According to DFT-PBE, the (001) surface of CeFeNiSi (cerium iron nickel silicide) in Cmcm, no. 63 (thickness t = 4.0 Å) has an E$_{vac}$ − E$_{F}$ of 3.84 eV. At the PBE+D3(BJ) level, Sn substituting for Ge (site 2 of 6) in SiGe in P3m1 (1 in 18) shows a substitutional energy of 0.47 eV. At the DFT-PBEsol level, the (11-20) surface of Hf5Zr in P-6m2 (7.9 Å film) shows a ⟨d$_{NN}$⟩ of 2.985 Å, a separation of the film's two opposite outermost atomic planes of 6.097 Å and a shortest interatomic distance of 2.969 Å. At the HSE06@PBE level, the (110) surface of cristobalite-like GeSe$_{2}$ in I-42d, no. 122 (thickness t = 14.3 Å) shows an electron affinity χ of 4.44 eV.